Simulation summary

- Ti4CrC5 (space group I4/m), dilute Cu solute: DFT-r2SCAN solution energy of Cu 2.47 eV, heat of solution of copper at its solubility limit 2.47 eV, Cu impurity relaxation volume Ω_rel 7.9 Å^3, heat of solution at saturation minus that from the element 0.00 eV
- WMo (space group Cmmm), dilute Cu solute: DFT-r2SCAN solution energy of Cu 1.32 eV, heat of solution of copper at its solubility limit 1.32 eV, Cu impurity relaxation volume Ω_rel -3.0 Å^3, heat of solution at saturation minus that from the element 0.00 eV
- alpha′-CoFe, dilute solid solution of copper: DFT-r2SCAN solution energy of Cu 0.40 eV, heat of solution of copper at its solubility limit 0.40 eV, Cu impurity relaxation volume Ω_rel -1.5 Å^3, heat of solution at saturation minus that from the element 0.00 eV
- Al₂C₃V₅ (space group R-3m), dilute solid solution of copper: DFT-r2SCAN solution energy of Cu 0.81 eV, heat of solution of copper at its solubility limit 1.12 eV, Cu impurity relaxation volume Ω_rel -0.6 Å^3, heat of solution at saturation minus that from the element 0.31 eV
- C₃Re₄Ta (space group P-6m2), dilute solid solution of copper: DFT-r2SCAN solution energy of Cu 1.45 eV, heat of solution of copper at its solubility limit 1.45 eV, Cu impurity relaxation volume Ω_rel -3.8 Å^3, heat of solution at saturation minus that from the element 0.00 eV
- C₅Hf₂Ta₃ (space group C2/m), dilute solid solution of copper: DFT-r2SCAN solution energy of Cu 2.92 eV, heat of solution of copper at its solubility limit 2.92 eV, Cu impurity relaxation volume Ω_rel 8.8 Å^3, heat of solution at saturation minus that from the element 0.00 eV
- HfTi2TaNbC5 (space group Cm), dilute Cu solute: DFT-r2SCAN solution energy of Cu 2.95 eV, heat of solution of copper at its solubility limit 2.95 eV, Cu impurity relaxation volume Ω_rel 8.8 Å^3
- B₃₂Co₃Mn₅ (space group P2/m), dilute solid solution of copper: DFT-r2SCAN solution energy of Cu 1.57 eV, heat of solution of copper at its solubility limit 1.57 eV, Cu impurity relaxation volume Ω_rel 5.2 Å^3
- TaWCN (space group P-6), dilute Cu solute: DFT-r2SCAN solution energy of Cu 1.68 eV, heat of solution of copper at its solubility limit 1.68 eV, Cu impurity relaxation volume Ω_rel -2.2 Å^3, heat of solution at saturation minus that from the element 0.00 eV
- AsCZr₄ (space group Cmc2₁), dilute solid solution of copper: DFT-r2SCAN solution energy of Cu -0.62 eV, heat of solution of copper at its solubility limit -0.27 eV, Cu impurity relaxation volume Ω_rel -0.2 Å^3, heat of solution at saturation minus that from the element 0.36 eV
- C₁₁Ta₉Zr₄ (space group P-1), dilute solid solution of copper: DFT-r2SCAN solution energy of Cu 2.99 eV, heat of solution of copper at its solubility limit 2.99 eV, Cu impurity relaxation volume Ω_rel 7.7 Å^3, heat of solution at saturation minus that from the element 0.00 eV
- N₄Ti₅ (space group P-3m1), dilute solid solution of copper: DFT-r2SCAN solution energy of Cu 2.08 eV, heat of solution of copper at its solubility limit 2.11 eV, Cu impurity relaxation volume Ω_rel 11.0 Å^3, heat of solution at saturation minus that from the element 0.02 eV
- Zr3Ta8C7 (space group P-3m1), dilute Cu solute: DFT-r2SCAN solution energy of Cu 3.04 eV, heat of solution of copper at its solubility limit 3.04 eV, Cu impurity relaxation volume Ω_rel -1.9 Å^3, heat of solution at saturation minus that from the element 0.00 eV
- ordered Zr₀.₇₅Ti₀.₂₅C (space group C2/m), dilute solid solution of copper: DFT-r2SCAN solution energy of Cu 1.28 eV, heat of solution of copper at its solubility limit 1.28 eV, Cu impurity relaxation volume Ω_rel 10.1 Å^3, heat of solution at saturation minus that from the element 0.00 eV
- B₈CoCr (space group P2/m), dilute solid solution of copper: DFT-r2SCAN solution energy of Cu 1.57 eV, heat of solution of copper at its solubility limit 1.57 eV, Cu impurity relaxation volume Ω_rel 2.3 Å^3, heat of solution at saturation minus that from the element 0.00 eV
- CN₄Sc₃Zr₂ (space group R-3m), dilute solid solution of copper: DFT-r2SCAN solution energy of Cu 2.97 eV, heat of solution of copper at its solubility limit 3.05 eV, Cu impurity relaxation volume Ω_rel 9.0 Å^3, heat of solution at saturation minus that from the element 0.08 eV
- B₂C₂Ca (space group P4/mbm), dilute solid solution of copper: DFT-r2SCAN solution energy of Cu 2.39 eV, heat of solution of copper at its solubility limit 2.52 eV, Cu impurity relaxation volume Ω_rel 2.6 Å^3, heat of solution at saturation minus that from the element 0.13 eV
- TaW3 (space group C2/m), dilute Cu solute: DFT-r2SCAN solution energy of Cu 1.87 eV, heat of solution of copper at its solubility limit 1.87 eV, Cu impurity relaxation volume Ω_rel -2.1 Å^3, heat of solution at saturation minus that from the element 0.00 eV
- C₂TaTi (space group I4₁/amd), dilute solid solution of copper: DFT-r2SCAN solution energy of Cu 2.60 eV, heat of solution of copper at its solubility limit 2.60 eV, Cu impurity relaxation volume Ω_rel 8.6 Å^3, heat of solution at saturation minus that from the element 0.00 eV
- N₃ScZr₂ (space group Immm), dilute solid solution of copper: DFT-r2SCAN solution energy of Cu 1.32 eV, heat of solution of copper at its solubility limit 1.32 eV, Cu impurity relaxation volume Ω_rel 0.0 Å^3, heat of solution at saturation minus that from the element 0.00 eV
- C₂Ta₃ (space group R-3), dilute solid solution of copper: DFT-r2SCAN solution energy of Cu 2.47 eV, heat of solution of copper at its solubility limit 2.47 eV, Cu impurity relaxation volume Ω_rel -1.4 Å^3, heat of solution at saturation minus that from the element 0.00 eV
- ordered Ta₀.₅Nb₀.₅N (space group Imm2), dilute solid solution of copper: DFT-r2SCAN solution energy of Cu 2.49 eV, heat of solution of copper at its solubility limit 2.49 eV, Cu impurity relaxation volume Ω_rel -1.8 Å^3, heat of solution at saturation minus that from the element 0.00 eV
- WFeSi (space group Pnma), dilute Cu solute: DFT-r2SCAN solution energy of Cu 0.44 eV, heat of solution of copper at its solubility limit 0.44 eV, Cu impurity relaxation volume Ω_rel 0.7 Å^3, heat of solution at saturation minus that from the element 0.00 eV
- CNScTi (space group P4/mmm), dilute solid solution of copper: DFT-r2SCAN solution energy of Cu 1.88 eV, heat of solution of copper at its solubility limit 2.12 eV, Cu impurity relaxation volume Ω_rel 11.6 Å^3, heat of solution at saturation minus that from the element 0.24 eV